- CoMoVTi (P4mm, No. 99): MACE-MPA-0 (machine-learned potential) Hill-averaged shear modulus GH 57.13 GPa, Young's modulus E in the Hill approximation 156.7 GPa, C11 300.7 GPa, C12 150.6 GPa, C13 147.7 GPa, C33 337.9 GPa
- MoWTa₂ (P4/mmm, No. 123): EAM (force field) Hill-averaged shear modulus GH 94.74 GPa, Young's modulus E in the Hill approximation 249.8 GPa, C11 330.9 GPa, C12 177.2 GPa, C13 178.4 GPa, C33 333.1 GPa
- CaSr₂I₆ (C2/m, No. 12): PET-MAD-S 1.6+D3(BJ) (machine-learned potential) Hill-averaged shear modulus GH 6.62 GPa, Young's modulus E in the Hill approximation 16.76 GPa, Poisson's ratio (Hill) 0.265
- Ni6CoPt (P-6m2): MACE-MPA-0 (machine-learned potential) Hill-averaged shear modulus GH 86.02 GPa, Young's modulus E in the Hill approximation 227.2 GPa, max. Γ phonon freq. (computed cell) 266.3 cm^-1, excess enthalpy over a mechanical mixture of P63/mmc Ni₃Pt and P63/mmc Ni₃Co 13.51 meV atom⁻¹, Poisson's ratio (Hill) 0.321, polycrystalline longitudinal sound velocity 5.487 km s⁻¹
- GaInF₆ (R3̄, No. 148): PET-MAD-S 1.6 (machine-learned potential) Hill-averaged shear modulus GH 33.66 GPa, Young's modulus E in the Hill approximation 75.55 GPa, C11 68.98 GPa, C12 -11.29 GPa, C13 31.12 GPa, C33 101.5 GPa
- Ga₃In₂P₄As (Imm2, No. 44): MACE-MPA-0 (machine-learned potential) Hill-averaged shear modulus GH 35.66 GPa, Young's modulus E in the Hill approximation 91.81 GPa, Poisson's ratio (Hill) 0.287, empirically estimated Vickers hardness 5.384 GPa, polycrystalline longitudinal sound velocity 5.172 km s⁻¹, speed of sound (shear waves, polycrystal) 2.825 km s⁻¹
- Ag₃CuHf₄Ge₈ (I4̄2m, No. 121): PET-OMAD-S (machine-learned potential) Hill-averaged shear modulus GH 58.50 GPa, Young's modulus E in the Hill approximation 150.8 GPa, max. Γ phonon freq. (computed cell) 229.6 cm^-1, excess enthalpy over a mechanical mixture of P4/nmm HfCuGe₂ and P4/nmm HfAgGe₂ 12.75 meV atom⁻¹, Poisson's ratio (Hill) 0.289, polycrystalline longitudinal sound velocity 4.376 km s⁻¹
- Ga₄Pt₆CaSr (P6/mmm, No. 191): GGA-PBEsol Hill-averaged shear modulus GH 72.44 GPa, Young's modulus E in the Hill approximation 186.9 GPa, C11 238.8 GPa, C12 80.39 GPa, C13 105.9 GPa, C33 283.9 GPa
- Ti3Se (Pm-3n): PET-OMat-S (machine-learned potential) Hill-averaged shear modulus GH 30.45 GPa, Young's modulus E in the Hill approximation 82.91 GPa, C11 153.0 GPa, C12 73.24 GPa, C44 25.38 GPa, Poisson's ratio (Hill) 0.362
- Sn₄MnTe₅ (I4, No. 79): PET-OMat-S (machine-learned potential) (remark: not the ground state) Hill-averaged shear modulus GH 16.97 GPa, Young's modulus E in the Hill approximation 43.46 GPa, C11 86.87 GPa, C12 22.76 GPa, C13 9.50 GPa, C33 52.88 GPa
- Pt₂RhMg₃ (P3̄m1, No. 164): SevenNet-0 (machine-learned potential) Hill-averaged shear modulus GH 20.44 GPa, Young's modulus E in the Hill approximation 58.04 GPa, C11 172.4 GPa, C12 103.3 GPa, C13 85.42 GPa, C33 190.4 GPa
- NbRh2Al3 (P4/mmm): PET-OMat-S (machine-learned potential) Hill-averaged shear modulus GH 85.88 GPa, Young's modulus E in the Hill approximation 220.0 GPa, C11 290.0 GPa, C12 94.56 GPa, C13 127.5 GPa, C33 230.2 GPa
- In2Ga4PSb5 (P3m1): SG4 Hill-averaged shear modulus GH 23.83 GPa, Young's modulus E in the Hill approximation 61.64 GPa, C11 79.96 GPa, C12 35.96 GPa, C13 27.56 GPa
- CuYOSe (P4/nmm, No. 129): SevenNet-0 (machine-learned potential) Hill-averaged shear modulus GH 24.80 GPa, Young's modulus E in the Hill approximation 67.78 GPa, C11 152.1 GPa, C12 61.96 GPa, C13 58.81 GPa, C33 108.5 GPa
- Mn2PtCu (F222): SevenNet-l3i5 (machine-learned potential) (remark: not the ground state) Hill-averaged shear modulus GH 32.26 GPa, Young's modulus E in the Hill approximation 84.07 GPa, Poisson's ratio (Hill) 0.303, polycrystalline longitudinal sound velocity 3.251 km s⁻¹, speed of sound (shear waves, polycrystal) 1.728 km s⁻¹, Debye temperature from elastic constants 237.6 K
- Ga₃InS₄ (Cm, No. 8): MACE-MPA-0+D3(BJ) (machine-learned potential) Hill-averaged shear modulus GH 22.86 GPa, Young's modulus E in the Hill approximation 55.55 GPa, max. Γ phonon freq. (computed cell) 347.8 cm^-1, excess enthalpy over a mechanical mixture of R3̄m GaS and R3̄m InS 20.56 meV atom⁻¹, Poisson's ratio (Hill) 0.215